First-principles data

At the DFT (PBEsol) level, Co2Mo in I4_1/amd, no. 141 (under -1.2% of biaxial strain in the (001) plane) shows a density of states within about 0.4 eV of the Fermi energy of 1.579 states/eV per atom, a degree of spin polarisation around EF of -13.48 % and a largest single-site spin moment (m_max) of 0.479 μB.